InY4S3 [I4/mmm, No. 139] by DFT (r2SCAN) => density of states N(E) averaged over approximately EF ± 0.2 eV 0.249 states/eV per atom, shear modulus (VRH average) 48.80 GPa, VRH Young's modulus 121.3 GPa, second-order elastic constant C11 185.4 GPa, second-order elastic constant C12 25.22 GPa, second-order elastic constant C13 23.31 GPa
SnTi2Se6 [P-31m, No. 162] by DFT (LDA) => density of states N(E) averaged over approximately EF ± 0.2 eV 0.382 states/eV per atom
Hf4SiC5 [R3m, No. 160] by MS1 => density of states N(E) averaged over approximately EF ± 0.2 eV 0.482 states/eV per atom
Pb3SeTe2 [Cmmm, No. 65], external pressure of 8 GPa by DFT (r2SCAN) => density of states N(E) averaged over approximately EF ± 0.2 eV 0.488 states/eV per atom
Sn2Mn2La [I4/mmm, No. 139] by hybrid DFT (HSE06) => density of states N(E) averaged over approximately EF ± 0.2 eV 0.490 states/eV per atom, max. atomic spin moment ms 4.349 μ_B
AlNb4 [Fmmm, No. 69], +0.75% uniaxial deformation along [001] by DFT-PBEsol => density of states N(E) averaged over approximately EF ± 0.2 eV 0.963 states/eV per atom, strain energy 0.526 meV/atom, σ_uniaxial (tensile > 0) 1.323 GPa
AlAu6 [R-3, No. 148], external pressure of 15 GPa by DFT-PBEsol => density of states N(E) averaged over approximately EF ± 0.2 eV 0.292 states/eV per atom
PdNb2Te4 [C2/m, No. 12] by optB86b-vdW => density of states N(E) averaged over approximately EF ± 0.2 eV 0.576 states/eV per atom
Sc3Hf2N4 [R-3m], +1% uniaxial strain along [0001] by hybrid DFT (HSE06) => density of states N(E) averaged over approximately EF ± 0.2 eV 0.241 states/eV per atom, strain energy 1.182 meV/atom, σ_uniaxial (tensile > 0) 2.934 GPa
Al3TiN4 [Pm-3m, No. 221], in the Al3InN4 lattice by WC => density of states N(E) averaged over approximately EF ± 0.2 eV 0.206 states/eV per atom, max. atomic spin moment ms 0.048 μ_B
Ti3Mo5 [P4/mmm], +2.4% biaxial strain in the (110) plane, other dimensions held by hybrid DFT (HSE06) => density of states N(E) averaged over approximately EF ± 0.2 eV 0.933 states/eV per atom, strain energy 21.61 meV/atom, ⟨σ∥⟩ (tension positive) 9.092 GPa
CrTe2F [R-3m, No. 166] by hybrid DFT (HSE06) => density of states N(E) averaged over approximately EF ± 0.2 eV 0.255 states/eV per atom, spin polarization near the Fermi level 64.29 %, max. atomic spin moment ms 3.278 μ_B
NbMo7 [P4/mmm] by DFT (r2SCAN) => density of states N(E) averaged over approximately EF ± 0.2 eV 0.507 states/eV per atom
CuY3Se6 [P-1, No. 2], +3% [001] uniaxial strain, lateral dimensions fixed by DFT (r2SCAN) => density of states N(E) averaged over approximately EF ± 0.2 eV 0.221 states/eV per atom, strain energy 6.257 meV/atom, σ_uniaxial (tensile > 0) 2.471 GPa
EuZn2Sb2 [P-3m1, No. 164] by DFT-PBEsol => density of states N(E) averaged over approximately EF ± 0.2 eV 0.898 states/eV per atom, spin polarization near the Fermi level 90.79 %, max. atomic spin moment ms 6.581 μ_B
Sr2CdGeN [P21/m], -3% biaxial strain in the (001) plane, other dimensions held by DFT (r2SCAN) => density of states N(E) averaged over approximately EF ± 0.2 eV 0.411 states/eV per atom, ⟨σ∥⟩ (tension positive) -4.235 GPa
ZrCu [Cm, No. 8], -1.5% uniaxial deformation along [001] by DFT-PBEsol => density of states N(E) averaged over approximately EF ± 0.2 eV 0.988 states/eV per atom, strain energy -0.225 meV/atom, σ_uniaxial (tensile > 0) -0.116 GPa
PbW3 [Pm-3n, No. 223], +1.5% biaxial strain parallel to (111), zero out-of-plane strain by r2SCAN+rVV10 => density of states N(E) averaged over approximately EF ± 0.2 eV 0.580 states/eV per atom, strain energy 12.57 meV/atom, ⟨σ∥⟩ (tension positive) 7.667 GPa
CuGePSe [R3m, No. 160], +1.5% biaxial strain parallel to (10-10), zero out-of-plane strain by r2SCAN-L => density of states N(E) averaged over approximately EF ± 0.2 eV 0.164 states/eV per atom, Fermi-surface average of vF 3.632 10⁵ m/s
PtPd2C2 [C2, No. 5], under biaxial strain of -4.5% in the (010) plane by optB88-vdW => density of states N(E) averaged over approximately EF ± 0.2 eV 0.411 states/eV per atom
D022 vanadium trialuminide by HSEsol => density of states N(E) averaged over approximately EF ± 0.2 eV 0.117 states/eV per atom
manganese disulfide [R-3m, No. 166] by TM => density of states N(E) averaged over approximately EF ± 0.2 eV 0.243 states/eV per atom, spin polarization near the Fermi level -14.18 %, max. atomic spin moment ms 2.852 μ_B; vs measured: MnS2 (Pa-3): ordered moment = 5 μB (for Mn, 4.2 K)
indium(III) antimonide [C2/m, No. 12] by PBEsol+D3 => density of states N(E) averaged over approximately EF ± 0.2 eV 0.527 states/eV per atom, Fermi-surface average of vF 11.45 10⁵ m/s
Al2V3C2N3 [R3m, No. 160] by DFT-PBEsol => density of states N(E) averaged over approximately EF ± 0.2 eV 0.376 states/eV per atom
LuMn2Sn2 [I4/mmm], -4.5% biaxial strain in the (100) plane, other dimensions held by DFT (r2SCAN) (remark: not the ground state) => density of states N(E) averaged over approximately EF ± 0.2 eV 0.687 states/eV per atom, spin polarization near the Fermi level 0.98 %, max. atomic spin moment ms 3.430 μ_B
Sn2Cu2Ca [P4/nmm, No. 129] by hybrid DFT (HSE06) => density of states N(E) averaged over approximately EF ± 0.2 eV 0.338 states/eV per atom
Co4Ti3Mg [R-3m, No. 166] by rVV10+SOC => density of states N(E) averaged over approximately EF ± 0.2 eV 0.524 states/eV per atom, max. atomic spin moment ms 0.780 μ_B, largest absolute orbital contribution to an atom's magnetic moment 0.030 μ_B
CGeSi [P-3m1, No. 164] by hybrid DFT (HSE06) => density of states N(E) averaged over approximately EF ± 0.2 eV 0.103 states/eV per atom
potassium hexafluorotechnetate(IV) [P-3m1, No. 164], in the Ag2TcF6 lattice by DFT-PBEsol (remark: doubtful: the average over energy may be far from the value at the Fermi level itself, and can even change the other way) => density of states N(E) averaged over approximately EF ± 0.2 eV 1.614 states/eV per atom
Al5Mn2Mo [I4/mmm, No. 139] by DFT-PBEsol => density of states N(E) averaged over approximately EF ± 0.2 eV 0.599 states/eV per atom, spin polarization near the Fermi level -8.47 %, max. atomic spin moment ms 2.078 μ_B
Ir3Co [Pm-3m, No. 221], under biaxial strain of -2.4% in the (001) plane by PBEsol+SOC => density of states N(E) averaged over approximately EF ± 0.2 eV 1.337 states/eV per atom, Fermi-surface average of vF 3.808 10⁵ m/s
CuMo3 [Pm-3n, No. 223], in the Mo3Pt lattice by vdW-DF3-opt1 => density of states N(E) averaged over approximately EF ± 0.2 eV 0.853 states/eV per atom